cubic Laves phase V2Zr, neutral Zr antisite on the vanadium site, periodic cell with 24 atoms | r2SCAN | average outward displacement of the defect's nearest neighbors: 0.172 Å | largest displacement magnitude among host-lattice atoms: 0.179 Å
HfZr2N3 [P21/m], neutral N vacancy (next to 3 Hf and 3 Zr), 24-atom cell | PBEsol | average outward displacement of the defect's nearest neighbors: 0.051 Å | largest displacement magnitude among host-lattice atoms: 0.075 Å
hexagonal ReB2 [P63/mmc], neutral B vacancy, 54-atom cell | r2SCAN | average outward displacement of the defect's nearest neighbors: -0.034 Å | largest displacement magnitude among host-lattice atoms: 0.044 Å
CrTaS4 [P-6m2], neutral S vacancy (next to 3 Ta), 24-atom cell | rev-vdW-DF2 | average outward displacement of the defect's nearest neighbors: -0.055 Å | largest displacement magnitude among host-lattice atoms: 0.095 Å
Ag3AsS3 [R3c], neutral Ag vacancy, 28-atom cell | PBEsol | average outward displacement of the defect's nearest neighbors: -0.117 Å | largest displacement magnitude among host-lattice atoms: 1.385 Å
α-quartz SiO2 [P3221], neutral Si vacancy, 27-atom cell | LDA | average outward displacement of the defect's nearest neighbors: -0.161 Å | largest displacement magnitude among host-lattice atoms: 0.587 Å
HfZr2TiSi4 [Pm], neutral Zr-on-Ti antisite, 32-atom cell | r2SCAN | average outward displacement of the defect's nearest neighbors: 0.046 Å | largest displacement magnitude among host-lattice atoms: 0.057 Å
monoclinic ordered Ga0.4Al0.6P [Cm, monoclinic], neutral P vacancy (site 4 of 5), periodic cell with 30 atoms | r2SCAN | average outward displacement of the defect's nearest neighbors: -0.173 Å | largest displacement magnitude among host-lattice atoms: 0.245 Å
rhombohedral Nb2CN [R-3m, rhombohedral], neutral C vacancy, periodic cell with 28 atoms | r2SCAN | average outward displacement of the defect's nearest neighbors: -0.040 Å | largest displacement magnitude among host-lattice atoms: 0.067 Å
rhombohedral AlGa2InS6 [R3, rhombohedral], neutral S vacancy (site 2 of 2), periodic cell with 30 atoms | LDA | average outward displacement of the defect's nearest neighbors: -0.051 Å | largest displacement magnitude among host-lattice atoms: 1.016 Å
tetragonal Ta2InLiN4 [I-4m2, tetragonal], neutral Ta antisite on the In site, periodic cell with 32 atoms | PBEsol | average outward displacement of the defect's nearest neighbors: -0.036 Å | largest displacement magnitude among host-lattice atoms: 0.112 Å
hexagonal RuReB4 [P-6m2, hexagonal], neutral Ru vacancy, periodic cell with 24 atoms | r2SCAN | average outward displacement of the defect's nearest neighbors: -0.042 Å | largest displacement magnitude among host-lattice atoms: 0.100 Å
trigonal Cd6S3SeTe2 [P3m1, trigonal], neutral S vacancy (site 1 of 3), periodic cell with 36 atoms | PBE | average outward displacement of the defect's nearest neighbors: 0.059 Å | largest displacement magnitude among host-lattice atoms: 0.857 Å
orthorhombic K2GeAs2 [Ibam, orthorhombic], neutral K vacancy, periodic cell with 30 atoms | r2SCAN | average outward displacement of the defect's nearest neighbors: 0.018 Å | largest displacement magnitude among host-lattice atoms: 0.332 Å
hexagonal ZrN [P6_3/mmc, hexagonal], neutral N vacancy, 36-atom supercell at +1.5% (0001) epitaxial strain | PBEsol | average outward displacement of the defect's nearest neighbors: 0.050 Å | largest displacement magnitude among host-lattice atoms: 0.100 Å
triclinic AlGaO3 [P1, triclinic], neutral Al antisite on the Ga site (6-fold site), periodic cell with 30 atoms | PBEsol | average outward displacement of the defect's nearest neighbors: -0.057 Å | largest displacement magnitude among host-lattice atoms: 0.077 Å
trigonal MoNbSe2S2 [P3m1, trigonal], neutral S vacancy (next to 3 Nb), periodic cell with 24 atoms | PBE+D3(BJ) | average outward displacement of the defect's nearest neighbors: 0.135 Å | largest displacement magnitude among host-lattice atoms: 0.217 Å
MgZn2-type Al2Hf, neutral Hf vacancy, periodic cell with 36 atoms | r2SCAN | average outward displacement of the defect's nearest neighbors: 0.013 Å | largest displacement magnitude among host-lattice atoms: 0.075 Å
dolomite MgCaC2O6, neutral C vacancy, periodic cell with 40 atoms | PBEsol | average outward displacement of the defect's nearest neighbors: -0.232 Å | largest displacement magnitude among host-lattice atoms: 0.371 Å
monoclinic Al5GaTi6 [C2/m, monoclinic], neutral Al antisite on the Ti site (next to 6 Al, 2 Ga and 4 Ti), periodic cell with 36 atoms | PBEsol | average outward displacement of the defect's nearest neighbors: -0.009 Å | largest displacement magnitude among host-lattice atoms: 0.073 Å
rhombohedral ordered Sn1.5Ge1.5N4 [R3, rhombohedral], neutral Ge antisite on the Sn site, periodic cell with 28 atoms | PBE | average outward displacement of the defect's nearest neighbors: -0.167 Å | largest displacement magnitude among host-lattice atoms: 0.193 Å
cubic ZnO [F-43m, cubic], neutral O vacancy, periodic cell with 32 atoms | PBE | average outward displacement of the defect's nearest neighbors: -0.185 Å | largest displacement magnitude among host-lattice atoms: 0.185 Å
L10 PtNi [P4/mmm, tetragonal], neutral Pt vacancy, periodic cell with 32 atoms | PBEsol | average outward displacement of the defect's nearest neighbors: -0.058 Å | largest displacement magnitude among host-lattice atoms: 0.064 Å
WMo [C2/m], neutral W vacancy (next to 2 Mo and 6 W), 24-atom cell | r2SCAN | average outward displacement of the defect's nearest neighbors: -0.016 Å | largest displacement magnitude among host-lattice atoms: 0.036 Å